Simulation summary

Zn2Hg4Se5Te in P3m1 / HISS / volume 28 A^3/atom
HfGaAl2 in Fmmm / MS-PBEl / volume 17 A^3/atom